Compound, Space group, Case, Functional, Remark, Result
amorphous In-Ga-Zn oxide (In:Ga:Zn = 4:2:3), -, "O atom (bonded to 1 In, 1 Ga and 2 Zn; 3.77 Å from the defect) at interstitial H (charge +1; as a hydroxyl; nearest metals Zn at 2.3 Å, Zn at 2.4 Å, In at 2.7 Å, In at 2.8 Å and Ga at 2.9 Å)", r2SCAN, such values missed their lab check; a learned potential made the glass; the structure isn't a minimum in HSE06; includes a lasting rearrangement of the glass, ¹⁷O C_Q 5.36 MHz; quadrupole asymmetry parameter η 0.27
low-density amorphous InGaZnO4 (4.75 g/cm³), -, "O atom (bonded to 2 In and 1 Ga; 3.32 Å from the defect) at an O vacancy holding one H (charge -1; as H on metal; the missing O was bonded to 3 In; nearest metals In at 2.0 Å, In at 2.2 Å, In at 2.3 Å, Ga at 3.2 Å and Zn at 3.6 Å)", HSE06 on r²SCAN geometries, "such values missed their lab check; a learned potential made the glass; it may ionize in a larger cell; metals trap two of the electrons, and in HSE06 such forms are almost never as stable as charge +1", ¹⁷O C_Q 5.84 MHz
gaseous In(SH)2, -, name: bis(sulfanyl)indium, ωB97X-D3(BJ), -, In Hirshfeld charge 0.37 e; sum of Hirshfeld atomic charges within each sulfanyl group -0.19 e; spin population (Hirshfeld) of the indium atom 0.65; Hirshfeld spin population on each sulfanyl ligand 0.18
molybdenum disilicide (MoSi2), #139, "isolated 0.59 nm thick (101) slab, 6 atomic planes, both surfaces ending in Si 0.99 Å above the adjacent Mo plane as cut", PBEsol on rescaled r²SCAN geometries, -, "electronic density of states at the Fermi energy, N(EF) 0.479 states/(eV atom)"
the reaction Ru(OH)* → Ru* + OH* on Ru/Si-terminated CsCl-type RuSi(110), -, -, RPBE//rev-vdW-DF2, the surface itself rearranges, forward activation barrier from the adsorbed reactant 0.81 eV
*CH2 + *O → *CH + *OH on Co(0001), -, -, harmonic transition-state theory on RPBE//rev-vdW-DF2, -, "log10 k_fwd (s⁻¹ per site, unit coverages) at 200 °C 2.2; log10 k_fwd (s⁻¹ per site, unit coverages) at 300 °C 4.1; log10 k_fwd (s⁻¹ per site, unit coverages) at 400 °C 5.4; log10 of the reverse rate constant in s⁻¹ at 300 °C, per site at unit coverages 3.7"
a-InGaO (In:Ga = 3:1), -, "O atom (bonded to 2 In and 1 Ga at 1.85 to 2.14 Å), defect-free quenched configuration #2", r2SCAN, such values missed their lab check; a learned potential made the glass, ¹⁷O C_Q 3.76 MHz; quadrupole asymmetry parameter η 0.57
decomposition of chemisorbed or physisorbed AlFI2 to surface-bound AlFI and I on Al/Ir-terminated IrAl(110), -, -, rev-vdW-DF2, this method puts whole depositions too far uphill, ΔrE for separately adsorbed species -0.02 eV
W(cyclo[CCHCHCHCHCH]) adsorbed on Si-terminated tetragonal WSi2(112), -, -, rev-vdW-DF2, -, shortest W–Si bond length between adsorbate and surface 2.55 Å; minimum W(ads)-W(surf) bond distance 3.21 Å; shortest C–Si bond length between adsorbate and surface 1.91 Å; maximum W-C bond length within the adsorbate 2.36 Å; longest C-C bond length in the adsorbate 1.45 Å
copper dialuminide (CuAl2), #140, titanium substituting for copper (Ti_Cu), PBEsol, not checked against measurements, "formation energy above that of the most favorable Ti site, at the Cu-rich extreme where the formation energy of a native defect falls to zero 1.88 eV; formation energy above that of the most favorable Ti site, at the Al-rich extreme where the formation energy of a native defect falls to zero 0.55 eV; E_f − E_f,min for Ti sites at mid-range chemical potentials 1.21 eV"
silicon (Si), -, "substitutional rhodium impurity (Rh_Si), [defect] = 1×10²⁰ cm⁻³, q = +1, ignoring scattering from mobile carriers", HSE06 (partly with r²SCAN force constants) + T-matrix and Boltzmann transport, "the same calculation in r2SCAN missed its lab check on dopants that give free carriers; from a small supercell, whose images affect the defect strongly", κL at 200 K 113 W/(m K); κL at 400 K 63.3 W/(m K); κL at 600 K 45.2 W/(m K)
"IrSi(011) (Si termination, axes b < a < c) with a C2H4 adlayer", -, slab area 1.57 × 10⁻¹⁴ cm² per cell, rev-vdW-DF2, -, "work function at a coverage of 0.6 per nm² 4.79 eV; q_Bader per adsorbate (average, 0.6 nm⁻²) -0.71 e; work function at a coverage of 4.4 per nm² 4.24 eV; q_Bader per adsorbate (average, 4.4 nm⁻²) -0.75 e; work function at a coverage of 5.1 per nm² 4.17 eV; q_Bader per adsorbate (average, 5.1 nm⁻²) -0.76 e"
the gas-phase dissociative electron attachment e⁻ + GaF3(C2H4) → GaF2(C2H4)⁻ (as loosely held pieces) + F, -, -, CCSD(T)//ωB97X-D3(BJ), not checked against measurements, thermodynamic energy threshold E_thr at 0 K 2.78 eV
free-standing 1T-SnSe2 monolayer with Cd at the Sn site, -, -, rev-vdW-DF2, a carrier spreads over the cell; such values missed their lab check, (2+/+) level relative to the valence band maximum -0.15 eV; (2+/+) level's depth below the conduction band minimum 0.86 eV; absolute (+2/+1) transition level (vacuum level = 0) -6.32 eV; (+/0) level relative to the valence band maximum 0.45 eV; (+/0) level's depth below the conduction band minimum 0.26 eV; absolute (+1/0) transition level (vacuum level = 0) -5.72 eV
CH2N(CH2)CHC(CH2)O* → CH2NCHC(CH2)O* + CH2* on Cu(111), -, -, optB88-vdW//rev-vdW-DF2, not checked against measurements, ΔrE for separately adsorbed species 0.71 eV
gas-phase dissociative ionization e⁻ + CuCl(vtms) → Cu(vtms) + Cl⁺ + 2 e⁻, -, vtms: vinyltrimethylsilane, PBE0-D3(BJ)//ωB97X-D3(BJ), not checked against measurements, thermodynamic energy threshold E_thr at 0 K 18.07 eV